r2SCAN+rVV10 predicts that a freestanding HfO2 membrane with (101) faces and 6 cation layers, derived from the tetragonal P42/nmc polymorph (indexed on a 3.6 × 3.6 × 5.2 Å cell, bare, doped with 2 Lu for Hf and 1 O vacancy per 45 Å² cell, dopants in the middle layers) (remark: not checked against measurements; includes the doped film's leaving its phase) has a Lu solution energy with bixbyite Lu2O3 as source and monoclinic HfO2 as sink of -0.469 eV per Lu and an absolute difference in vacuum-level step between the doped and undoped films of 1.04 eV.

r2SCAN+rVV10 predicts that a free-standing (101) film of 6 cation layers cut from tetragonal (P42/nmc) Hf0.5Zr0.5O2 (indexed on a 3.6 × 3.6 × 5.2 Å cell, Hf and Zr in alternate planes, bare, doped with 2 Lu for Hf and 1 O vacancy per 45 Å² cell, dopants in the outermost cation layer) (remark: not checked against measurements; the doped film is only metastable) has a Lu solution energy with bixbyite Lu2O3 as source and monoclinic HfO2 as sink of -0.513 eV per Lu and an E_vac offset change vs. undoped film (dopant-side face − far face) of -0.30 eV.

one-shot HSE06 on r2SCAN+rVV10 orbitals and geometries gives a freestanding ZrO2 membrane with (101) faces and 6 cation layers, derived from the tetragonal P42/nmc polymorph (indexed on a 3.6 × 3.6 × 5.2 Å cell, bare, doped with 2 Lu for Zr and 1 O vacancy per 45 Å² cell, dopants in the middle layers) (remark: not checked against measurements; the doped film is only metastable) a Lu solution energy with bixbyite Lu2O3 as source and monoclinic ZrO2 as sink of -0.064 eV per Lu.

LDA on r2SCAN+rVV10 geometries gives a freestanding anatase-phase (I41/amd) TiO2 nanosheet with (101) faces and 6 cation layers (2×1 cell, bare, doped with 2 Lu for Ti and 1 O vacancy per 39 Å² cell, dopants in the middle layers) (remark: not checked against measurements) a solution energy (taking up bixbyite Lu2O3 and giving off rutile TiO2) of 1.155 eV per Lu and an absolute difference in vacuum-level step between the doped and undoped films of 0.45 eV.